When SrIn8(100) surface (No. 139) (4.9 Å film) is calculated with r²SCAN+D4, the calculated band gap is 0.00 eV.
We ran PBEsol on Hf3PdNiCuAl3 (P-6) and found that its calculated band gap is 0.00 eV.
We ran HISS on ZnTe(11-20) surface (No. 181) (7.1 Å film) and found that its calculated band gap is 1.55 eV. As measured, bulk ZnTe (cubic, F-43m) has a band gap of 2.26 eV (300 K).
When HgZnS2(010) surface (No. 26) (6.9 Å film) is calculated with HSEsol, the calculated band gap is 2.25 eV.
We ran HSE06 on the (100) surface of LaIr2In2 (I4/mmm) (8.6 Å film) and found that its calculated band gap is 0.00 eV.
We ran HSE06 on SrMg2InSn (No. 107) and found that its calculated band gap is 0.00 eV.
When Ge3SSeTe(010) surface (No. 8) (4.0 Å film) is calculated with HSE06, the calculated band gap is 1.54 eV.
When In2AlAs2Sb(010) surface (No. 8) (6.5 Å film) is calculated with HSE12, the calculated band gap is 1.08 eV.
When Ca4Ag2InGa(11-20) surface (No. 166) (13.0 Å film) is calculated with HSE06, the calculated band gap is 0.00 eV.
When KHI2(100) surface (No. 140) (11.8 Å film) is calculated with r²SCAN, the calculated band gap is 4.51 eV.
When LaPt3Sb(100) surface (No. 107) (12.5 Å film) is calculated with HSE12s, the calculated band gap is 0.00 eV.
When Cs2PdBi2(010) surface (No. 63) (15.1 Å film) is calculated with HSE12, the calculated band gap is 1.14 eV.
We ran PBEsol0 on K2MgZrSe2S2 (No. 10) and found that its calculated band gap is 2.47 eV.
When HfPt2 (No. 139) is calculated with PBEsol, the calculated band gap is 0.00 eV.
We ran HISS on In2AlN3(11-20) surface (No. 164) (6.3 Å film) and found that its calculated band gap is 0.29 eV.
When the (010) surface of Bi3SbTe2 (C2/c) (7.0 Å film) is calculated with HSE06, the calculated band gap is 0.00 eV.
When SrIrBN(100) surface (No. 129) (13.1 Å film) is calculated with HSE12, the calculated band gap is 0.00 eV.
When Ru2Ir3Zn(110) surface (No. 123) (7.6 Å film) is calculated with LDA, the calculated band gap is 0.00 eV.
We ran HSE06 on Pd7Ag6(10-11) surface (No. 166) (8.8 Å film) and found that its calculated band gap is 0.00 eV.
When a thin film exposing the (010) face of La3Bi7 (about 13 Å thick, with As for the outermost Bi) is calculated with HSE06, the calculated band gap is 0.00 eV.
When Ti4InBiN2 (No. 187) is calculated with HSE06, the calculated band gap is 0.00 eV.
When Pd5HgSe (No. 123) is calculated with vdW-DF, the calculated band gap is 0.00 eV.
When the (101) surface of Mg5Pt3 (I4/mcm) (7.0 Å film) is calculated with LDA, the calculated band gap is 0.00 eV.
We ran AK13 on Ge2N2S (No. 36) and found that its calculated band gap is 3.29 eV.